CuCo2Sn2 (Pmma) by r2SCAN (remark: doubtful: it includes the strain energy of another functional's geometry) → enthalpy of formation 0.0 eV per atom
Ni2AgSb (P4/mmm, tetragonal) by r2SCAN → enthalpy of formation 0.1 eV per atom
BaPbI (R-3m, rhombohedral) by HSE06+D3(BJ) → enthalpy of formation -1.4 eV per atom
Nb8Ru3Zn (P4/mmm) by r2SCAN → enthalpy of formation -0.1 eV per atom
NbMo2S3Se3 (Cm, monoclinic) by r²SCAN+D3(BJ) → enthalpy of formation -1.0 eV per atom
Lu2Al3P3S3 (Pmm2, orthorhombic) by PBEsol → enthalpy of formation -1.0 eV per atom
BaRu2AsP (I4mm) by PET-OMAD-S (machine-learned potential) → enthalpy of formation -0.8 eV per atom
Mg2CdAs2O8 (P-1) by r2SCAN (remark: doubtful: it includes the strain energy of another functional's geometry) → enthalpy of formation -2.0 eV per atom